DFT results

Calculations on the reaction Si-H* + Ru(cymene)(chd) → Si-Ru(chd)(cymene·H)* (Ru(cymene)(chd) = (1,3-cyclohexadiene)(p-cymene)ruthenium) on dimerized Si(100)-(2×1) surface saturated with one H atom per dimer atom (1.18 nm² cell, gas at 10 Pa) with transition-state theory on r2SCAN+rVV10 (remark: this method missed its lab check on sticking probabilities; a higher saddle may lie on the way; a lower path may exist; crowded by its periodic images; the product can fall back, so it assumes a further step that takes 1 s; the product is barely a minimum; with estimated vibrations) yield a lg(r_net / s⁻¹) per site, competing pathways excluded, T = 150 °C of -17.5, a lg(r_net / s⁻¹) per site, competing pathways excluded, T = 250 °C of -16.9, a lg(r_net / s⁻¹) per site, competing pathways excluded, T = 350 °C of -16.5 and a lg(r_net / s⁻¹) per site, competing pathways excluded, T = 450 °C of -16.2.

Calculations on the reaction Ru(tmm)(CO)3 → Ru(tmm)(CO)2* + CO (Ru(tmm)(CO)3 = tricarbonyl(trimethylenemethane)ruthenium) on amorphous SiO₂ dried to 1.4 free OH per nm², with strained Si atoms exposed (1.45 nm² cell, gas at 10 Pa) with transition-state theory on rev-vdW-DF2//r2SCAN+rVV10 (remark: this method missed its lab check on sticking probabilities; a lower path may exist; one patch of a glass that a learned potential made; the slab has a lower form; with estimated vibrations) yield a lg(r_net / s⁻¹) per site, competing pathways excluded, T = 150 °C of -16.8, a lg(r_net / s⁻¹) per site, competing pathways excluded, T = 250 °C of -13.8, a lg(r_net / s⁻¹) per site, competing pathways excluded, T = 350 °C of -11.8 and a lg(r_net / s⁻¹) per site, competing pathways excluded, T = 450 °C of -10.2.

Calculations on the reaction Mo(CO)6 → Mo(CO)5* + CO at a full inhibitor layer of CF3COOH (bound by CF3COOH + OH* → C2O2F3* + H2O; 3.6 per nm²), less one molecule per cell, on amorphous Al₂O₃ surface bearing 7.2 OH groups per nm² (1.11 nm² cell, gas at 10 Pa) with transition-state theory on ωB97M-V//r2SCAN+rVV10 (remark: not checked against measurements; one patch of a glass that a learned potential made; the slab has a lower form; with estimated vibrations) yield a lg(r_net / s⁻¹) per site, competing pathways excluded, T = 150 °C of -7.6, a lg(r_net / s⁻¹) per site, competing pathways excluded, T = 250 °C of -5.8 and a lg(r_net / s⁻¹) per site, competing pathways excluded, T = 350 °C of -4.8.

Calculations on the reaction SiMe3(NMe2) → C5H14NSi* + H* (by C-H scission, on the surface's metal atoms; SiMe3(NMe2) = (dimethylamino)trimethylsilane) on (0001) face of ruthenium with atomic oxygen adsorbed in one of every four hcp hollows (2×2 periodicity) (1.01 nm² cell, gas at 10 Pa) with transition-state theory on r2SCAN+rVV10 (remark: this method missed its lab check on sticking probabilities; assumes that the H is carried off) yield a lg(r_net / s⁻¹) per site, competing pathways excluded, T = 150 °C of 4.4, a lg(r_net / s⁻¹) per site, competing pathways excluded, T = 250 °C of 4.3, a lg(r_net / s⁻¹) per site, competing pathways excluded, T = 350 °C of 4.3 and a lg(r_net / s⁻¹) per site, competing pathways excluded, T = 450 °C of 4.1.